First-principles data

* reduced-density amorphous InGaZnO4 (ρ = 5.24 g cm⁻³), Zn atom (with a share of the trapped electrons; neighbours O at 1.98, 1.99 and 2.02 Å; nearest metal In at 2.66 Å; 4.3 Å from the defect) at interstitial H (charge -1; as a hydroxyl; nearest metals Ga at 2.5 Å, In at 2.6 Å, In at 2.9 Å, Ga at 2.9 Å and In at 3.0 Å): DFT-r2SCAN (remark: a learned potential made the glass; metals trap two of the electrons, and in HSE06 such forms are almost never as stable as charge +1; includes a lasting rearrangement of the glass) s-electron gain inside the atomic sphere vs. the same atom with no defect 0.05